Simulation summary

According to detailed balance with unit sticking on r2SCAN+rVV10//rev-vdW-DF2, Co(0001) with adsorbed CH3CH2CH2CH3 (remark: the same calculation in rev-vdW-DF2 missed its lab check on binding energies) has a log10 of the desorption rate constant in s⁻¹ (200 °C) of 10.0, a log10 of the desorption rate constant in s⁻¹ (300 °C) of 10.9 and a log10 of the desorption rate constant in s⁻¹ (400 °C) of 11.5.
According to detailed balance with unit sticking on r2SCAN+rVV10//rev-vdW-DF2, Al(CH3CH(CH2)CH3)2F adsorbed on the Al/Co-terminated CoAl(110) surface (remark: the same calculation in rev-vdW-DF2 missed its lab check on binding energies; some starts fell apart, so it may be short-lived; the slab's lower magnetic state isn't used) has a log10 of the desorption rate constant in s⁻¹ (200 °C) of -4.5, a log10 of the desorption rate constant in s⁻¹ (300 °C) of -0.3 and a log10 of the desorption rate constant in s⁻¹ (400 °C) of 2.6.